Calculated properties

zinc- and zirconium-codoped wurtzite GaN, with 16.7% and 16.7% of cation sites occupied, respectively, fully relaxed Ga₃₂Zn₈Zr₈N₄₈ supercell, one special quasi-random structure / r2SCAN+rVV10 (remark: not checked against measurements) / longitudinal sound speed along c at open circuit 7.00 km/s
α-cristobalite SiO2(101) with 4.9 single silanols per nm², band of the O-H stretch of hydrogen-bonded OH bonded to Si (the higher in wavenumber of 2 such; one mode per cell) at the reacting site after the step O-H* + HfCp(NMe2)3 → O-Hf(C5H5)(NMe2)2* + HNMe2, 1.6 nm² cell / GGA-PBEsol (remark: such values missed their lab check in r2SCAN+rVV10; the product may have lower forms) / harmonic wavenumber 3121 cm-1
amorphous Ga₂O₃, O atom (neighbours Ga at 1.84 Å (which has 4 O), Ga at 1.91 Å (3 O), Ga at 1.91 Å (5 O); 2.94 Å from the defect) at an O vacancy (charge +1; the missing O was bonded to 3 Ga; nearest metals Ga at 1.7 Å, Ga at 2.3 Å, Ga at 3.1 Å, Ga at 3.3 Å and Ga at 3.6 Å) / r²SCAN (remark: not checked against measurements; a learned potential made the glass; this form is never the stable one in HSE06) / isotropic ¹⁷O hyperfine coupling -61.4 MHz / principal ¹⁷O hyperfine value (smallest in size) -51.2 MHz / principal ¹⁷O hyperfine value (middle in size) -51.7 MHz / principal ¹⁷O hyperfine value (largest in size) -81.2 MHz
cyclo[CH(SiH3)CHCHCHCH] adsorbed on Ni-terminated δ-Ni2Si(100) (axes b < a < c) / RPBE//rev-vdW-DF2 (remark: the same calculation in rev-vdW-DF2 missed its lab check) / adsorption energy (negative if bound) -1.58 eV / formation energy (against SiH4(g), CH4(g) and H2(g)) 5.09 eV
gas-phase dissociative ionization e⁻ + ZrCl2(NMe2)2 → ZrCl2(NMe2) + NMe2⁺ + 2 e⁻ / B2GP-PLYP-D3(BJ)//ωB97X-D3(BJ) (remark: not checked against measurements; a ground state's spin is unsure; the ion is taken intact, though it has a lower isomer) / thermochemical threshold energy at 0 K 12.73 eV
substitutional N on the O site in amorphous In-Zn-O (In:Zn = 2:1), O site originally coordinated by three In (2.09, 2.22, 2.25 Å) and one Zn (2.47 Å), E_F at the CBM, referenced to ½N₂ and ½O₂ / r²SCAN (remark: a learned potential made the glass; not checked against measurements, and a related check on crystals missed; one site in one model; includes a lasting rearrangement of the glass) / formation energy (charge -1) 4.05 eV
zinc-blende InP (F-43m), C on P's site next to interstitial H, charge 0, C3v symmetry, local vibrational mode: the 2nd highest of 4, a bend or wag of H across its bond to C, 2-fold degenerate / r²SCAN / harmonic wavenumber 684 cm-1 / harmonic wavenumber (64-site cell, one k-point) 680 cm-1 / harmonic wavenumber (¹³C in place of ¹²C at the defect's C) 678 cm-1
HCOOH* decomposition to CHOH* + O* over Ru(0001) in the presence of coadsorbed ethylcyclopentadienyl (EtCp) at 1.3 nm⁻², in-plane cell area 1.59 nm² / rev-vdW-DF2 (remark: this method missed its lab check on clean surfaces' barriers) / activation barrier from the adsorbed reactant 0.58 eV
methyl-terminated OSG (SiCOH) with Me/Si = 1.0 (Si₂₂C₂₂O₃₃H₆₆ cell), reaction Si-O + HF → Si-F + H-O of one molecule with one Si-O bond, initial state with the molecule beside one typical 1.63 Å bond, which joins the target Si (neighbors: 3 O, 1 C) to the leaving O (neighbors: 2 Si, bond angle 148°) / r2SCAN+rVV10 (remark: the glass is a bond-switching model) / distance from the attacked Si to the leaving O 1.63 Å / distance from the attacked Si to the molecule's F 2.95 Å / distance from the molecule's F to the transferred H 0.96 Å / distance from the leaving O to the transferred H 3.19 Å
monoclinic HfO₂ (P2₁/c, no. 14), mercury dopant on a hafnium site, total magnetization (μB): 1 for q = -3, 0 for q = -4, metastable minimum for q = -3 / DD-r2SCAN (remark: one charge is never the lowest (negative U); it has rearranged away from the named sites; the host also self-traps holes; such values missed their lab check) / emission width at 0 K (hole capture at charge -4) 0.46 eV
gaseous RuH2(CO), name: carbonyldihydridoruthenium / ωB97X-D3(BJ) / Hirshfeld charge on the Ru atom 0.32 e / Hirshfeld charge on each H atom -0.09 e / Hirshfeld charge on the carbonyl ligand -0.14 e
(0001)-oriented β-Si₃N₄ covered by NH₂ and NH species at respective areal densities of 6.0 and 6.0 per nm², etch step (*N)2(*NH)Si(SH) + HF(g) + H2O(g) → (*N)2(*NH)SiF + H2O(g) + H2S(g) (HF replacing SH, with H2O as the proton's relay), simulation cell of 1.50 nm² / r2SCAN+rVV10 (remark: not checked against measurements) / reaction energy (from the separated reactants to the separated products) -0.94 eV / reaction energy (from the separated reactants to the adsorbed products, before desorption) -1.62 eV / desorption energy of both gaseous products 0.68 eV
bare Pt(111), reaction MoO2Cl2 → MoO2Cl* + Cl* at a full inhibitor layer of (dimethylamino)trimethylsilane (bound by SiMe3(NMe2) → SiC5H14N* + ½ H2; 1.8 per nm²), 1.67 nm² cell, gas at 10 Pa / transition-state theory on optB88-vdW//r2SCAN+rVV10 (remark: not checked against measurements; with estimated vibrations) / log10 of the rate constant of the reaction from the adsorbed state in s⁻¹ (400 °C) 12.8 / log10 of the reverse rate constant in s⁻¹ (400 °C) 12.2 / log10 of the forward rate per site in s⁻¹, ignoring the reverse reaction (400 °C) 4.1
H_i at the fcc Cu asymmetric Σ75 (3 -4 0)/(2 -11 10) GB (52.2° misorientation), site 18 of 151, sorted from most to least stable with an ML potential, 1.04 solute atoms nm⁻² / r²SCAN (remark: not checked against measurements; may depend on the cell's size) / segregation energy from its most stable site in bulk Cu (negative if bound) -0.13 eV
Cu_Co substitution at the CSL Σ5 (310)[001] symmetric tilt boundary in CaF2-structured CoSi₂, one Co atom replaced by solute per 0.89 nm² of GB, 1.2 Å from the boundary plane / r²SCAN (remark: not checked against measurements) / segregation energy from a substitutional site in bulk CoSi2 (negative if bound) -0.04 eV
wz-Al₀.₈₃Sc₀.₁₇N with a cation-site Ga concentration of 50%, fully relaxed Ga₂₄Al₁₆Sc₈N₄₈ supercell, one special quasi-random structure / r²SCAN / lattice constant a 3.215 Å / lattice constant c 5.141 Å
reaction Ir(Me-amd)* → Ir* + Me-amd* on Ir(111), Me-amd: N,N'-dimethylacetamidinate / harmonic transition-state theory on optB88-vdW//rev-vdW-DF2 (remark: the same calculation in rev-vdW-DF2 missed its lab check on barriers) / log10 of the forward rate constant in s⁻¹ (200 °C) 5.0 / log10 of the forward rate constant in s⁻¹ (300 °C) 6.0 / log10 of the forward rate constant in s⁻¹ (400 °C) 6.8 / log10 of the backward rate constant in s⁻¹ (300 °C, per site at unit coverages) 9.9
cubic GaAs, hydrogen dopant on an arsenic site, 1×10²⁰ cm⁻³ defects in the -2 charge state, H displaced on relaxation into an interstitial–vacancy-like pair, without phonon–carrier scattering / PBEsol (partly with r2SCAN force constants) + T-matrix and Boltzmann transport (remark: the same calculation in r2SCAN missed its lab check on dopants that give free carriers; from a small supercell, whose images affect the defect strongly; rough, as an atom is too loosely held to be harmonic; rough, as it relaxed to another structure than r2SCAN's; that move may be an artifact of one k-point; rough, as its distortion may be an artifact of one k-point) / mean phonon-defect scattering rate from the mass change alone (0.5 THz) 0.015 ns⁻¹ / mean phonon-defect scattering rate from the mass change alone (1 THz) 0.25 ns⁻¹ / mean phonon-defect scattering rate from the mass change alone (1.5 THz) 1.5 ns⁻¹ / mean phonon-defect scattering rate from the mass change alone (2 THz) 7.2 ns⁻¹ / mean phonon-defect scattering rate from the mass change alone (3 THz) 32 ns⁻¹ / mean phonon-defect scattering rate from the mass change alone (4 THz) 10 ns⁻¹
substitutional N on the O site in amorphous Ga-Zn-O (Ga:Zn = 1:5), avg. of 3 sites, 1 Ga + 2 Zn around the substituted O position / HSE (remark: a learned potential made the glass; not checked against measurements, and a related check on crystals missed; a single hole may be bound too weakly) / transition level below conduction band (+1/0) 0.78 eV / transition level below conduction band (0/-1) 0.52 eV / transition level above valence band (+1/0) 1.76 eV / transition level above valence band (0/-1) 2.01 eV
ScAl (Pm-3m, no. 221), random substitution of aluminum by scandium, 6.1 defects per 100 lattice sites, i.e. 12% of the Al sublattice / GGA-PBEsol / typical distance from Al to the nearest Al 3.30 Å / typical distance from Al to the nearest Sc 2.88 Å / typical distance from Sc to the nearest Sc 3.05 Å
TiHF on N/Ti-terminated TiN(100) / rev-vdW-DF2 / shortest bond from adsorbate Ti to surface N 1.85 Å / shortest bond from adsorbate Ti to surface Ti 2.89 Å / shortest bond from adsorbate F to surface Ti 2.21 Å / shortest bond from adsorbate H to surface Ti 1.97 Å / Ti-F bond length within the adsorbate 1.91 Å / Ti-H bond length within the adsorbate 1.88 Å
gaseous Ir(MeCp)(C2H4)2, name: bis(ethylene)(methylcyclopentadienyl)iridium / ωB97M-V//ωB97X-D3(BJ) / C 2p share of the orbital emptied by vertical ionization 75 % / Ir 5d share of the orbital emptied by vertical ionization 18 % / H 1s share of the orbital emptied by vertical ionization 4 % / root-mean-square radius of the orbital emptied by vertical ionization 2.2 Å
LaF₃ (bulk) (P-3c1), etch reaction LaF3(s) + CH3SH(g) → LaF2(SCH3)(g) + HF(g) / rev-vdW-DF2//r2SCAN+rVV10 (remark: only r2SCAN+rVV10 has a lab check's verdict) / overall reaction energy per atom removed 4.92 eV
first transition state in the aqueous cleavage of the W-O bond of WO2(OH)-OWO2OH (a cluster model of WO3) by HF2⁻ with NH4⁺, 3 further explicit waters, etchant at 1 mol/L, its parts already together, a path on which the metal first binds the new group; at this point: W-F forms / B3LYP-D4/C-PCM / W-O distance (bond to the leaving group) 1.925 Å / magnitude of the imaginary frequency 108 cm-1 / W-F distance (forming bond) 3.092 Å / angle between the forming bond and the bond to the leaving group 90 degrees
a-InGaZnO₄ at a low density of 4.75 g/cm³, O atom (bonded to 1 In, 1 Ga and 1 Zn at 1.86 to 2.05 Å), quenched sample no. 5, free of defects / r2SCAN with semicore states (remark: such values missed their lab check; a learned potential made the glass) / quadrupole coupling C_Q of ¹⁷O 5.48 MHz
gaseous AsS⁻, triplet, anion of: arsenic monosulfide / PBE0-D3(BJ)//ωB97X-D3(BJ) (remark: the singlet is spin-contaminated, so the true gap is probably about twice this) / electronic energy of the singlet relative to the triplet 0.22 eV
gaseous InBr3(SMe2), name: tribromo(dimethyl sulfide)indium / ωB97M-V//ωB97X-D3(BJ) (remark: DFT may falsely share the charge between the ion's pieces) / change in the cation's energy on relaxing from the neutral's geometry (the cation is in loosely held pieces) -1.09 eV
AlCl₃ on an otherwise clean Co(0001) surface, 1.19 intact molecules per nm² / r2SCAN+rVV10 (remark: this method missed its lab check; counts from the monomer, though the vapour can be largely dimers; at best metastable, as a reacted form is lower in r2SCAN+rVV10) / adsorption energy (negative if bound) -1.90 eV
isolated neutral Be–Tc diatomic system, lowest-energy state found, separate α and β spatial orbitals / scalar-relativistic r2SCAN / expectation value of S² (0.35 Å apart) 0.75 / expectation value of S² (0.4 Å apart) 0.75 / expectation value of S² (0.45 Å apart) 0.75 / expectation value of S² (0.5 Å apart) 0.75 / expectation value of S² (0.6 Å apart) 0.75 / expectation value of S² (0.7 Å apart) 0.75
clean NiSi(010) (Pnma setting, b the shortest axis), etch step HF(g) → F (on 1 Si) + H (on 1 Si) (HF breaking its H-F bond), surface area of 1.13 nm² per cell / rev-vdW-DF2//r2SCAN+rVV10 (remark: not checked against measurements; the surface is metastable, as it has a lower form) / adsorption energy before reaction (negative if bound) -0.24 eV / reaction energy (from the separated reactants to the product) -2.20 eV
Si(111), with one F on each top Si atom, etch step (*Si)3SiF + Cl(g) → (*Si)2SiClF + *Si• (Cl• breaking the Si-Si back bond), 1.15 nm² cell / r2SCAN+rVV10 / length of the new Si-Cl bond in the product 2.06 Å
*MoO₂(NH₃) → *MoO(NH₂)(OH) on β-Mo₂N(001) (Mo/N termination) / harmonic transition-state theory on optB88-vdW//rev-vdW-DF2 (remark: the same calculation in rev-vdW-DF2 missed its lab check on barriers) / log10 of the forward rate constant in s⁻¹ (200 °C) 1.5 / log10 of the forward rate constant in s⁻¹ (300 °C) 3.3 / log10 of the forward rate constant in s⁻¹ (400 °C) 4.6 / log10 of the backward rate constant in s⁻¹ (300 °C) 6.9